Calculated properties

r2SCAN gives tetragonal Al1 Ir1 [P4/mmm, tetragonal] an optical reflectivity at a wavelength of 589 nm of 45.68 %, an index of refraction n for 589 nm light of 2.840 and an imaginary part of the refractive index at 589 nm of 2.484.

PBEsol gives VNi2Al [Fm-3m] an optical reflectivity at a wavelength of 589 nm of 52.76 %, an imaginary part of the refractive index at 589 nm of 2.711, an index of refraction n for 193 nm light of 1.772 and an imaginary part of the refractive index at 193 nm of 1.929.

TASK gives TlSb2O4Br [P4/mmm] an optical reflectivity at a wavelength of 589 nm of 17.99 %, an index of refraction n for 589 nm light of 2.473, an imaginary part of the refractive index at 589 nm of 0.000, an index of refraction n for 193 nm light of 3.032 and an imaginary part of the refractive index at 193 nm of 1.419.

PBEsol predicts that VPt2Al [Fm-3m] (remark: doubtful: two programs disagree under PBEsol) has an optical reflectivity at a wavelength of 589 nm of 43.74 %, an imaginary part of the refractive index at 589 nm of 2.321 and an index of refraction n for 193 nm light of 1.571.

r2SCAN predicts that tetragonal Cl1 Cs2 O1 Rb1 [P4/mbm, tetragonal] has an optical reflectivity at a wavelength of 589 nm of 8.085 %, an index of refraction n for 589 nm light of 1.793, an imaginary part of the refractive index at 589 nm of 0.050, an index of refraction n for 193 nm light of 1.922 and an imaginary part of the refractive index at 193 nm of 0.466.